First-principles data

VMoN2 [P63/mmc]
functional: LDA
volume: 9.0 Å³ per atom

NbBaSbO6 [#149]
functional: PBEsol
volume: 15.7 Å³ per atom

O1-nickel dioxide
functional: vdW-DF
volume: 10.6 Å³ per atom

Ti2LaKO6 [#121]
functional: PBEsol
volume: 11.7 Å³ per atom